First-principles data

At the DFT (r2SCAN) level, ScZr$_{2}$Rh$_{3}$ in No. 123 shows an imaginary part of the interband dielectric function at 3 eV of 9.7 and an imaginary part of the interband dielectric function at 5 eV of 13.
At the DFT (r2SCAN) level, Sc2Mo4In3C3 in C2/c shows an average Bader volume per Sc atom of 10.4 Å^3, an average Bader volume per Mo atom of 15.3 Å^3, an average Bader volume per In atom of 23.4 Å^3 and an average Bader volume per C atom of 11.2 Å^3.
At the DFT (r2SCAN) level, Ca$_{2}$Zn$_{3}$In$_{5}$ in No. 72 shows an average Bader volume per Ca atom of 16.0 Å^3, an average Bader volume per Zn atom of 21.2 Å^3 and an average Bader volume per In atom of 27.8 Å^3.
At the r2SCAN+rVV10 level, Cs$_{2}$CoTiS$_{4}$ in No. 70 shows an electric field gradient (EFG) V$_{zz}$ at sulfur nuclei of -4.06 ×10²¹ V/m², an asymmetry parameter η of the S EFG tensor of 0.94, an abs(C$_{Q}$) for S of 6.82 MHz and a highest NQR transition frequency for S of 3.88 MHz.
At the DFT (r2SCAN) level, K$_{3}$LaNd$_{2}$O$_{6}$ in No. 12 shows a V/N of 18.0 A^3/atom.
According to hybrid DFT (HSE06), Cs$_{3}$SbO$_{4}$ in No. 62 has a theoretical min. direct gap of 4.65 eV, a theoretical band gap with SOC of 4.64 eV and a theoretical smallest same-k valence-to-conduction gap with SOC of 4.64 eV.
At the DFT (r2SCAN) level, Ca2RhH5 in I4mm shows a bulk-to-shear modulus ratio of 1.36, a v$_{l}$ of 5.60 km s⁻¹, a v$_{t}$ of 3.41 km s⁻¹, a Debye velocity of 3.77 km s⁻¹, a Debye temperature T$_{D}$ of 495 K and a lower limit of lattice thermal conductivity of 1.3 W/m·K.
When HgS (α (cinnabar), P3121) is measured, the formation enthalpy is -58.2 kJ/mol, or -0.302 eV/atom (298 K). At the r2SCAN+rVV10 level, HgS (mercury(II) sulfide) in No. 59 shows a formation enthalpy of -0.12 eV per atom.
According to DFT (r2SCAN), Ti$_{4}$CN$_{2}$ in No. 63 has an incompressibility of 250 GPa.
According to r2SCAN+rVV10, C$_{4}$H$_{16}$Ga$_{2}$MnN$_{4}$S$_{4}$ in No. 15 has an elastic tensor component C$_{11}$ of 47.4 GPa, an elastic tensor component C$_{12}$ of 15.2 GPa, an elastic tensor component C$_{13}$ of 13.9 GPa, an elastic tensor component C$_{22}$ of 28.9 GPa, an elastic tensor component C$_{23}$ of 13.7 GPa and an elastic tensor component C$_{33}$ of 54.2 GPa.
At the DFT (r2SCAN) level, Ca$_{2}$Rh$_{2}$In$_{3}$Sn in No. 8 shows an incompressibility of 73 GPa.
At the DFT (r2SCAN) level, BaNi$_{8}$As$_{4}$ in No. 87 shows a Fermi-level density of states of 0.63 per eV per atom.
At the DFT (r2SCAN) level, Hf$_{5}$MnRh$_{4}$ in No. 123 shows a hafnium 5d density of states at the Fermi energy per eV per hafnium atom of 0.54, a manganese 3d density of states at the Fermi energy per eV per manganese atom of 0.26 and a rhodium 4d density of states at the Fermi energy per eV per rhodium atom of 0.50.
At the r2SCAN+U level, Sr$_{2}$CuPtO$_{6}$ in No. 14 shows an average Sr Bader charge of 1.64 e, an average Cu Bader charge of 1.31 e, an average Pt Bader charge of 1.88 e and an average O Bader charge of -1.08 e.
According to DFT (r2SCAN), CdUTiO6 in P-31c has a Cd 4d orbital occupancy per atom of 9.9, an occupied Cd 4d band center relative to the valence band maximum of -6.31 eV, a U 6d orbital occupancy per atom of 1.6, an occupied U 6d band center relative to the valence band maximum of -3.44 eV, a U 5f orbital occupancy per atom of 2.5 and an occupied U 5f band center relative to the valence band maximum of -1.83 eV.
At the DFT (r2SCAN) level, ScCuZn$_{4}$ in No. 51 shows a hyperbolic bandwidth of 0.00 eV and a ⟨ε$_{2}$^inter⟩ (800–2500 nm) of 33.